Calculated properties

| Formula | Space group | System | Theory | Remark | Result |
|---|---|---|---|---|---|
| pair of neutral Be and Ar atoms in vacuum | - | lowest electronic state found, relative to the separated-atom limit | scalar-relativistic r²SCAN | not checked against measurements | interaction energy (0.3 Å apart) 808.3 eV; interaction energy (0.35 Å apart) 567.4 eV; interaction energy (0.4 Å apart) 408.6 eV; interaction energy (0.45 Å apart) 302.4 eV; interaction energy (0.5 Å apart) 230.3 eV; interaction energy (0.6 Å apart) 145.2 eV |
| bare W(110) | - | reaction MoCp2H2 → C10H11Mo* + H* (by C-H scission; MoCp2H2 = bis(cyclopentadienyl)dihydridomolybdenum) at a full inhibitor layer of bis(dimethylamino)dimethylsilane (bound by SiMe2(NMe2)2 → SiC4H12N* + C2H6N*; 1.3 per nm²), 1.48 nm² cell | r²SCAN+rVV10 | not checked against measurements; an unconfirmed saddle; other bonds change too; the inhibitors move aside, over an unknown barrier; the top may be a constrained point on the way into the layer | transition-state energy (relative to the separated reactants) 0.18 eV; activation barrier (from the adsorbed state) 0.87 eV |
| columbium | Im-3m, no. 229 | Os_Nb | LAK + defect scattering theory | - | residual resistivity in the dilute limit 1.61 μΩ cm per at.% |
| wurtzite Al0.75Sc0.25N with zirconium substituted on 6.25% of cation sites and a compensating cation-vacancy concentration of 2.08% of cation sites | - | (0001) film, -1% biaxial strain, one Al32Sc12Zr3N48 SQS | r²SCAN+rVV10 | - | effective coordination number of Al 4.0; mean bond length of Al 1.895 Å; effective coordination number of Sc 4.0; mean bond length of Sc 2.074 Å; effective coordination number of Zr 4.4; mean bond length of Zr 2.097 Å |
| InGaZnO4 | P2/m | interstitial N, Ga and Zn ordered in rows, charge +3, atom: In with 6 O at 2.09 to 2.37 Å and 1 N at 2.33 Å, 2.3 Å from the defect | DFT-r2SCAN | - | Bader charge of In (ground state) 1.96 e; change in the Bader charge of In (from the perfect crystal) 0.02 e |
| amorphous In-Ga-Zn oxide (In:Ga:Zn = 5:1:6) | - | In atom (bonded to 5 O at 2.14 to 2.32 Å), defect-free, quenched sample 4 | r²SCAN with semicore states | such values missed their lab check, which had only other elements; a learned potential made the glass | quadrupole coupling C_Q of ¹¹⁵In 199 MHz |
| amorphous Ta2O5 with 4.7 OH/nm² | - | H2O adsorbed on a full inhibitor layer of bis(dimethylamino)dimethylsilane (bound by SiMe2(NMe2)2 + H* → SiC4H12N* + C2H7N; 3.1 per nm²), 1.27 nm² surface unit cell, gas-phase pressure of 10 Pa | transition-state theory on r²SCAN+rVV10 | this method missed its lab check on layers' densities and losses; one patch of a glass that a learned potential made; the slab has a lower form | log10 of the equilibrium fractional coverage by the intact molecule, ignoring reactions (250 °C) -5.2 |
| rutile germanium(IV) oxide | P4_2/mnm, no. 136 | Sb_Ge | r²SCAN with HSE06 band edges + a hydrogenic model with r²SCAN's band mass | the host's gap may be too narrow; this method missed its lab check | transition level above valence band (+1/0) 3.73 eV; transition level below conduction band (+1/0) 0.02 eV |
| freestanding ZrO2 membrane with (-111) faces and 6 cation layers, derived from the monoclinic P21/c polymorph | - | 2 Zr replaced by Y in the middle of the film, with 1 O vacancy, per 44 Å² cell, no adsorbates | r²SCAN+rVV10 | not checked against measurements | solution energy (taking up bixbyite Y2O3 and giving off monoclinic ZrO2) 0.698 eV per Y; magnitude of the change on doping in the vacuum-level step 0.40 eV |
| pair of neutral Li and Ba atoms in vacuum | - | lowest electronic state found, relative to the separated-atom limit | scalar-relativistic LDA | not checked against measurements | interaction energy (0.35 Å apart) 964.3 eV; interaction energy (0.4 Å apart) 700.8 eV; interaction energy (0.45 Å apart) 525.1 eV; interaction energy (0.5 Å apart) 400.9 eV; interaction energy (0.6 Å apart) 240.6 eV; interaction energy (0.7 Å apart) 149.4 eV |
| Zn-Hf co-doped wurtzite AlN with 8.33% Zn and 8.33% Hf on the cation sites | - | (0001) film, +1% biaxial strain, one Al40Zn4Hf4N48 SQS | DFT-PBEsol | not checked against measurements | lattice constant a 3.201 Å; lattice constant c 4.971 Å |
| the reaction ScHCl2* → ScCl2* + H* on Al/Sc-terminated Al3Sc(111) | - | - | r²SCAN+rVV10//rev-vdW-DF2 | the same calculation in rev-vdW-DF2 missed its lab check | activation barrier from the adsorbed reactant 0.21 eV |
| the reaction H2O* + O* → 2 OH* on Al-terminated γ-TiAl(110) | - | - | harmonic transition-state theory on r²SCAN+rVV10//rev-vdW-DF2 | the same calculation in rev-vdW-DF2 missed its lab check on barriers; the slab's lower magnetic state isn't used | log10 of the forward rate constant in s⁻¹ (200 °C, per site at unit coverages) 11.1; log10 of the forward rate constant in s⁻¹ (300 °C, per site at unit coverages) 11.2; log10 of the forward rate constant in s⁻¹ (400 °C, per site at unit coverages) 11.4; log10 of the backward rate constant in s⁻¹ (300 °C, per site at unit coverages) 13.1 |
| NH3 adsorbed on amorphous Al2O3 with 7.2 OH per nm² | - | coverage 0.90 per nm², intact | r²SCAN+rVV10 | one small patch, and a learned potential made the glass; the surface is metastable, as it has a lower form | net Bader charge on the adsorbate 0.04 e; vacuum level shift on adsorption -0.72 eV |
| GaAl7N8 | Cm | La on Al's site, an ordered alloy, on the 2a site with 4 N neighbours at a mean 1.90 Å | DFT-HSE06 | - | distance from the La atom to its nearest neighbour, N (charge +1) 2.25 Å; displacement of the La atom from the lattice site (charge +1) 0.16 Å; distance from the La atom to its nearest neighbour, N (charge 0) 2.26 Å; displacement of the La atom from the lattice site (charge 0) 0.01 Å |
| the asymmetric 69° grain boundary (-7 -1 -4)/(-1 -2 3) in θ-CuAl2 | - | - | RPBE | not checked against measurements; a lower structure may exist | grain boundary energy 0.37 J/m² |